First-principles data

Within HISS, YIrAl (P-62m) (on the lattice of UIrAl) is found to have a density of electronic states g(E) within roughly 0.2 eV on either side of the Fermi level of 0.581 states/eV per atom.
Ti<sub>2</sub>Mn<sub>2</sub>Pd<sub>2</sub>AlGe (P-4m2, tetragonal) was studied in r2SCAN, where its density of electronic states g(E) within roughly 0.2 eV on either side of the Fermi level equals 0.600 states/eV per atom, its G<sub>VRH</sub> equals 62.90 GPa, its E<sub>Hill</sub> equals 169.8 GPa, its elastic modulus C<sub>11</sub> equals 301.6 GPa, its elastic modulus C<sub>12</sub> equals 91.07 GPa and its elastic modulus C<sub>13</sub> equals 170.1 GPa.
hexagonal Ni<sub>2</sub>In (P6<sub>3</sub>/mmc, hexagonal) was studied in r2SCAN, where its density of electronic states g(E) within roughly 0.2 eV on either side of the Fermi level equals 0.643 states/eV per atom.
UBiTe (P4/nmm, tetragonal) (ε<sub>biax</sub> = +1% in the (001) plane) was studied in HSE06, where its density of electronic states g(E) within roughly 0.2 eV on either side of the Fermi level equals 0.273 states/eV per atom, its DOS spin polarization near E<sub>F</sub> equals 43.67 % and its maximum spin magnetic moment on a single atom equals 2.703 μB.
AuAl (Cmmm, orthorhombic) was studied in rSCAN, where its density of electronic states g(E) within roughly 0.2 eV on either side of the Fermi level equals 0.197 states/eV per atom and its mean carrier speed at the Fermi energy equals 13.79 10⁵ m/s.
Zr<sub>6</sub>Ge<sub>2</sub>N (P-31m, trigonal) (ε<sub>biax</sub> = -2% in the (11-20) plane) was studied in MS-B86bl, where its density of electronic states g(E) within roughly 0.2 eV on either side of the Fermi level equals 0.710 states/eV per atom.
Within HSE06, MgTiAg<sub>4</sub> (Cmmm, orthorhombic) (uniaxially strained by +1.5% along [100]) is found to have a density of electronic states g(E) within roughly 0.2 eV on either side of the Fermi level of 0.344 states/eV per atom, an elastic strain energy of 2.008 meV/atom and a stress along the uniaxial loading direction (positive for tension) of 2.395 GPa.
MnCo<sub>2</sub>Pb (Fm-3m, cubic) (uniaxially strained by +1.5% along [001]) was studied in PBEsol+SOC, where its density of electronic states g(E) within roughly 0.2 eV on either side of the Fermi level equals 0.370 states/eV per atom, its maximum spin magnetic moment on a single atom equals 3.229 μB and its highest atom-resolved orbital moment m<sub>L</sub> in absolute value equals 0.042 μB.
Within LDA, Ni<sub>5</sub>Si (P-62m, hexagonal) (uniaxially strained by +2.25% along [11-20]) is found to have a density of electronic states g(E) within roughly 0.2 eV on either side of the Fermi level of 1.247 states/eV per atom.
TiPdAu (I4mm, tetragonal) was studied in PBEsol, where its density of electronic states g(E) within roughly 0.2 eV on either side of the Fermi level equals 0.511 states/eV per atom and its mean carrier speed at the Fermi energy equals 3.662 10⁵ m/s.
Within PBEsol, B19 MoRh (Pmma, orthorhombic) is found to have a density of electronic states g(E) within roughly 0.2 eV on either side of the Fermi level of 0.782 states/eV per atom and a mean carrier speed at the Fermi energy of 5.107 10⁵ m/s.
Within PBEsol, InGa<sub>2</sub>AlP<sub>2</sub>N<sub>2</sub> (P2, monoclinic) (uniaxially strained by -1% along [010]) is found to have a density of electronic states g(E) within roughly 0.2 eV on either side of the Fermi level of 0.074 states/eV per atom, an elastic strain energy of 0.428 meV/atom and a stress along the uniaxial loading direction (positive for tension) of -0.849 GPa.
MgHfNi<sub>4</sub> (F-43m, cubic) (under biaxial strain of -3.6% in the (001) plane, other dimensions fixed) was studied in r2SCAN, where its density of electronic states g(E) within roughly 0.2 eV on either side of the Fermi level equals 0.592 states/eV per atom, its elastic strain energy equals 45.13 meV/atom and its average in-plane stress (tensile positive) equals -16.73 GPa.
Within LDA, Hf3Nb3Ir2 (Pmm2) is found to have a density of electronic states g(E) within roughly 0.2 eV on either side of the Fermi level of 0.856 states/eV per atom.
Within SCAN, Zr2WMo (P4mm) is found to have a density of electronic states g(E) within roughly 0.2 eV on either side of the Fermi level of 0.970 states/eV per atom and a mean carrier speed at the Fermi energy of 3.658 10⁵ m/s.
L12 NbCo3 (Pm-3m) (+0.8% uniaxial strain along [001]) was studied in PBEsol, where its density of electronic states g(E) within roughly 0.2 eV on either side of the Fermi level equals 0.945 states/eV per atom, its mean carrier speed at the Fermi energy equals 2.682 10⁵ m/s, its elastic strain energy equals 0.643 meV/atom and its stress along the uniaxial loading direction (positive for tension) equals 2.242 GPa.
LiHf<sub>3</sub>O<sub>6</sub> (Cm, monoclinic) (cell parameters taken from LiTi<sub>3</sub>O<sub>6</sub>) was studied in MS-B86bl, where its density of electronic states g(E) within roughly 0.2 eV on either side of the Fermi level equals 0.190 states/eV per atom.
Within r2SCAN+SOC, Ru<sub>4</sub>AuGa<sub>5</sub> (P4/mmm, tetragonal) is found to have a density of electronic states g(E) within roughly 0.2 eV on either side of the Fermi level of 0.521 states/eV per atom.
MgCu8 (I4/mmm) was studied in PBEsol, where its density of electronic states g(E) within roughly 0.2 eV on either side of the Fermi level equals 0.301 states/eV per atom.
HfZr<sub>3</sub>Mo<sub>2</sub>Si<sub>4</sub> (Amm2, orthorhombic) (ε<sub>biax</sub> = -1% in the (001) plane) was studied in rMS-RPBEl, where its density of electronic states g(E) within roughly 0.2 eV on either side of the Fermi level equals 0.333 states/eV per atom.
Within PBEsol, Ni<sub>4</sub>Sn<sub>3</sub>Sb (Cm, monoclinic) is found to have a density of electronic states g(E) within roughly 0.2 eV on either side of the Fermi level of 0.476 states/eV per atom.
YAg<sub>4</sub>In (Cmmm, orthorhombic) was studied in r2SCAN, where its density of electronic states g(E) within roughly 0.2 eV on either side of the Fermi level equals 0.430 states/eV per atom.
ScPt6Ag (P4/mmm) (+1.6% biaxial strain in the (001) plane) was studied in r2SCAN, where its density of electronic states g(E) within roughly 0.2 eV on either side of the Fermi level equals 0.939 states/eV per atom, its elastic strain energy equals 6.395 meV/atom and its average in-plane stress (tensile positive) equals 3.821 GPa.
Within optB88-vdW, FeRh<sub>2</sub>Al<sub>3</sub> (P4/mmm, tetragonal) (remark: doubtful: the average over energy may be far from the value at the Fermi level itself, and can even change the other way) is found to have a density of electronic states g(E) within roughly 0.2 eV on either side of the Fermi level of 0.511 states/eV per atom.